[LDA (VWN)] tetragonal Rh2Pt [I4/mmm]: density of states within about 0.2 eV of the Fermi level = 1.565 states/eV per atom, mean Fermi velocity = 4.290 10⁵ m/s
[r2SCAN+rVV10] monoclinic NbCo2Te3 [P2_1/m], sheet, thickness 1 layer: density of states within about 0.2 eV of the Fermi level = 0.375 states/eV per atom, largest spin moment on one atom = 1.656 μB
[r2SCAN meta-GGA] EuCu2Al [C2/m]: bulk modulus = 61 GPa
[vdW-DF2] Ta2VFe3 [P63/mmc]: density of states within about 0.4 eV of the Fermi level = 1.381 states/eV per atom, spin polarisation near the Fermi level = -12.13 %, largest spin moment on one atom = 1.066 μB